Task: estimate the RPBE ΔSCF on r2SCAN+rVV10 geometries result for a surface Ti atom (bonded to 3 O, and to 2 O of the adsorbate; 0.8 Å above the adsorbate-free surface's top heavy atom) beside reacted O3 (split into O (on Ti) and O2 (on Ti)) on TiN(111), with a full layer of O in the places of the next N, and H on one O in three (coverage 1.08 per nm²) (remark: its lab check passed, but had no case like this; an idealized termination; other products may be lower).
Answer: Ti 2p3/2 BE shift from the substrate signal 1.19 eV